r2SCAN+rVV10 predicts that intermetallic NdTiBi$_3$ (Pbcm, No. 57) (remark: 4f moments left out) has a net spin moment of 0.00 μB/atom.

r²SCAN predicts that AlZrN$_2$ (aluminum zirconium nitride) (P4/mmm, No. 123) has a net spin moment of 0.00 μB/atom.

r2SCAN+rVV10 gives BaSrNBr (R-3m) a net spin moment of 0.00 μB/atom.

r²SCAN predicts that westerveldite (FeAs) has a net spin moment of 0.00 μB/atom.